According to r2SCAN+rVV10 with HSE06 band edges, F-43m AlP(111)A on I4/mcm TlInSe2(100) has a valence band offset E_v(AlP) − E_v(TlInSe₂) of -1.81 eV.